Computed values

Compound, Space group, System, Method, Remark, Result
amorphous In-Ga-Zn oxide (In:Ga:Zn = 2:1:2), -, nearest metal to an H on metal at an O vacancy holding one H (charge +1), HSE06 on r2SCAN geometries, such values missed their lab check; a learned potential made the glass; some sites include a lasting rearrangement of the glass, "magnitude of the ⁶⁷Zn quadrupole coupling constant C_Q, averaged over 8 sites where the metal is Zn 21.9 MHz; ⁶⁷Zn C_Q magnitude (min of 8 Zn sites) 16.7 MHz; upper end of the range of ⁶⁷Zn C_Q magnitudes across 8 sites occupied by zinc 28.3 MHz; 1σ spread in the magnitude of C_Q(⁶⁷Zn) across 8 Zn sites 4.1 MHz; average absolute value of e²qQ/h (C_Q) for ⁷¹Ga at 9 such sites occupied by gallium 15.8 MHz; lowest gallium-71 quadrupolar coupling magnitude C_Q across 9 sites where the atom is gallium 7.3 MHz"
a shorted capacitor of wurtzite Ga0.67Sc0.33N (0001) between B-ended TiB2(0001) electrodes, -, "8 cation planes thick, ordered alloy with zigzag chains of the rarer cation, AlB2-type TiB2 strained to fit the film, single domain, planes counted from the interface that the polarization points away from", r2SCAN+rVV10, not checked against measurements; the electrode is strained by up to 5.3%; an electrode reconstructed; an interface reacted, average Bader charge of the cations in cation plane 1 1.30 e; average Bader charge of the cations in cation plane 2 1.70 e; average Bader charge of the cations in cation plane 3 1.69 e; average Bader charge of the cations in cation plane 4 1.69 e; average Bader charge of the cations in cation plane 5 1.69 e; average Bader charge of the cations in cation plane 6 1.69 e
amorphous In-Ga-Zn-O (In:Ga:Zn = 1:3:6), -, "O atom (bonded to 1 In and 3 Zn; 2.70 Å from the defect) at an O vacancy holding one H (charge +1; as H on metal; the missing O was bonded to 3 In and 1 Zn; nearest metals In at 2.2 Å, In at 2.5 Å, Zn at 2.5 Å, In at 2.5 Å and In at 3.0 Å)", r²SCAN, such values missed their lab check; a learned potential made the glass, nuclear quadrupole coupling constant C_Q of ¹⁷O -2.32 MHz; quadrupolar asymmetry 0.75
CoSi2, Fm-3m, "randomly placed Al atoms on Si sites, 5.8 per 100 lattice sites, or 9% of the Si sites, atoms at rest, averaged over directions", LDA + Kubo-Greenwood on PBEsol geometries, the extrapolation to zero broadening is over 20% unsure, electrical resistivity in the T → 0 limit 8.0 μΩ·cm; ρ_res/c (c = defect concentration) 1.4 μΩ cm per % of sites
amorphous In-Ga-Zn-O (In:Ga:Zn = 5:1:6), -, "O atom (bonded to 1 In and 3 Zn; 2.59 Å from the defect) at interstitial H (charge -1; as H on metal; nearest metals Zn at 1.7 Å, Zn at 1.8 Å, Zn at 2.9 Å, Zn at 2.9 Å and In at 3.1 Å)", HSE06 on r2SCAN geometries, such values missed their lab check; a learned potential made the glass; usually not the lowest form at this charge, nuclear quadrupole coupling constant C_Q of ¹⁷O 1.74 MHz
the aqueous cleavage of the Si-O bond of Si(OSiH3)2F-OSiH3 (a cluster model of SiO2) by water (helped by acetic acid), -, "3 further explicit waters, etchant at 1 mol/L, an alternative to the lowest path found, associative path", LC-ωPBE-D3(BJ)/SMD//B3LYP-D4, this method missed its lab check, "overall free-energy barrier ΔG‡ (25 °C, largest climb from the reactants or any earlier minimum) 59.3 kJ/mol"
non-crystalline Ga2O3, -, "O atom (bonded to 2 Ga; to 3 Ga without the defect; 3.97 Å from the defect) at interstitial H (charge -1; as a hydroxyl; nearest metals Ga at 2.4 Å, Ga at 2.6 Å, Ga at 2.6 Å, Ga at 2.7 Å and Ga at 2.8 Å)", r²SCAN, "not checked against measurements; a learned potential made the glass; metals trap two of the electrons; includes a lasting rearrangement of the glass; without the cell's charged background, about 0.2 eV higher per unit of positive charge; with the core hole its sign may differ", "initial-state oxygen 1s core-electron binding energy minus its mean value in the film without defects -0.47 eV; ΔEB(O 1s, initial state) with respect to the same site in the defect-free cell -0.28 eV"
aqueous oxidation of the Si-Si bond of Si(BH3⁻)(SiH3)(OH)-SiH3 (a cluster model of silicon with boron) by peracetic acid, -, "+3 explicit H2O, 1 M etchant, 1-step oxidation", ωB97M-V/C-PCM//B3LYP-D4, this method missed its lab check, "overall free-energy barrier ΔG‡ (25 °C, largest climb from the reactants or any earlier minimum) 94.6 kJ/mol; log10 of the per-bond transition state theory rate in s⁻¹ at 25 °C in 1 M etchant -3.8"
"YCl2⁻ formation by dissociative electron capture on gas-phase Y(iPr)Cl2, with loss of neutral iPr", -, -, r2SCAN-D4//ωB97X-D3(BJ), not checked against measurements, "Eth (thermochemical, 0 K) 1.25 eV"
"β-Si3N4(0001) (OH: 6.0 nm⁻², NH: 6.0 nm⁻²)", -, "band of the N-H stretch of hydrogen-bonded NH bonded to two Si (2 modes per cell) at the reacting site before the step O-H* + HfCl4 → O-HfCl3* + HCl, 1.5 nm² surface cell", GGA-PBEsol, "not checked against measurements; rough, from few k-points", IR intensity per cell summed over both in-plane directions 1100 km/mol
bare Mo(110) surface, -, "ordered monolayer of the thiol C11H25NS (R-SH → RS* + ½ H2, R = 11-aminoundecyl)", r2SCAN+rVV10 on rev-vdW-DF2 geometries, this kind of calculation missed its lab check, "most stable coverage by energy per molecule (among 3.58, 4.09 and 4.77) 3.58 molecules/nm²"
amorphous Ga-Zn-O with Ga:Zn = 1:1, -, "O atom (neighbours Ga at 1.91 Å (which has 5 O), Zn at 2.01 Å (5 O), Zn at 2.06 Å (4 O), Zn at 2.07 Å (4 O); 2.72 Å from the defect) at an O vacancy (charge 0; the missing O was bonded to 2 Ga and 1 Zn; nearest metals Ga at 1.5 Å, Ga at 1.6 Å, Zn at 2.3 Å, Zn at 3.3 Å and Ga at 3.6 Å)", LAK ΔSCF on r2SCAN geometries, not checked against measurements; a learned potential made the glass, O 1s core-level shift (CLS) from the mean O binding energy in the pristine film -0.47 eV
zinc-blende GaAs, F-43m, "Se–As complex (Se_As–As_Ga), minimum-energy configuration at every charge state", r²SCAN, -, "P_min (q = +1, EF at VBM), lowest principal value of the elastic dipole tensor Pij (P > 0 for expansion) 1.1 eV; P2 (principal elastic dipole components ordered P1 ≤ P2 ≤ P3, positive = expansive), q = +1, EF = E_VBM 1.1 eV; highest principal component of the elastic dipole tensor, P_max (charge state +1, Fermi level at the valence band maximum, positive for expansion of the host) 14.6 eV"
HCHO adsorbed on Ru(0001) precovered with 2.9 CH2CHCH2 per nm², -, 1.02 nm² cell, optB88-vdW//rev-vdW-DF2, the same calculation in rev-vdW-DF2 missed its lab check on clean surfaces, energy of adsorption (negative = exothermic) -1.39 eV; weakening of adsorption relative to the clean surface (positive if weaker) -0.03 eV
Pd2Si, P-62m, "vacancy-mediated Li diffusion, substitutional on the Pd site, paired with V_Pd", r²SCAN, not checked against measurements, solute–vacancy binding energy (positive = attractive) 0.03 eV
hydroxylated α-Al2O3(0001) termination with 15.3 μ-OH/nm², -, "O atom (in a molecule with no bond to the surface; bonded to C and Hf; one of 4 alike) of intact adsorbed Hf(OtBu)4, 0.73 nm⁻² coverage", r2SCAN+rVV10, -, d_O-C 1.41 Å; d_O-Hf 1.92 Å; Δz above the uppermost heavy atom of the adsorbate-free surface 4.4 Å